Computed values

Q: What does r2SCAN meta-GGA give for Y6AsPTe4 (space group P21/m) (2 + 2 superlattice)?
A: The average distance between P and its 6 nearest neighbours is 2.806 Å and the average distance between As and its 6 nearest neighbours is 2.876 Å.

Q: What does r2SCAN meta-GGA give for Cd₅Mg₅Y₂ (space group No. 47) (1/1 superlattice)?
A: The enthalpy of formation is -0.2 eV atom⁻¹.